Computed values

compound & symmetry & system & theory & remark & result \\
\hline
LaKF4 & P4/mmm & on the lattice of LaAgF4 & PET-MAD-S 1.6 (machine-learned potential) & - & Hill shear modulus 33.28 GPa; Hill-averaged Young's modulus 87.67 GPa; elastic tensor component C11 153.1 GPa; elastic tensor component C12 55.47 GPa; elastic tensor component C13 53.75 GPa; elastic tensor component C33 101.8 GPa \\
PuRh3 & Pm-3m, No. 221 & - & PET-OMat-S (machine-learned potential) & without LO-TO splitting & top zone-centre optical mode 170 1/cm \\